First-principles data

formula & space group & system & theory & remark & result \\
\hline
Pd5Cu2Si & Pbam & (100) surface & r2SCAN meta-GGA & - & work function 4.58 eV \\
Y₃BiO₇ & Pnma & - & r2SCAN meta-GGA & - & crystallographic density Dx 6.42 g/cm3; signed distance to the hull of all other phases (positive above) 49 meV/atom; cohesive energy (E_coh) 6.09 eV per atom \\
Li₁₄MnO₈H & Cm & - & r2SCAN meta-GGA & - & volume per atom 9.4 Å^3/atom \\
LuCuO₂ & P6₃/mmc & - & DD-r2SCANH with spin-orbit coupling & - & Eg^dir − Eg (DD-r2SCANH) 0.18 eV \\
Sc₂TeS₂ & Immm & - & r2SCAN meta-GGA & - & volume per atom 25.2 Å^3/atom \\
Sc₂CuSi₂ & P4/mbm & - & r2SCAN meta-GGA & - & computed energy band gap 0.00 eV \\
Rh₃In₂Al & P2/m & (001)-oriented surface & RPBE & - & H adsorption energy (RPBE) -0.08 eV \\
Na2TiO3 & Cmc21 & - & DFT (PBEsol) & - & modulus of elasticity in shear 19 GPa; elastic modulus (E) 49 GPa \\
Mg₇PtMo₁₆O₅₆ & P1 & - & HSE06 hybrid DFT & - & magnetic moment per atom 0.00 μB per atom \\
Cd₄ZnS₅ & P3m1 & - & HSE06 hybrid DFT & - & computed energy band gap 2.26 eV \\
Fe₃Zn₂B & P4₁32 & - & r2SCAN meta-GGA & the magnetic order is undecided & maximum local moment m_max 2.40 μB; μ_0M_s 1.20 T; absolute spin polarisation at the Fermi level 24 % \\
NiP & Cmc2₁ & - & r2SCAN meta-GGA & - & crystallographic density Dx 6.09 g/cm3; signed distance to the hull of all other phases (positive above) 45 meV/atom; cohesive energy (E_coh) 4.45 eV per atom; density of states at the Fermi level 0.37 per eV per atom \\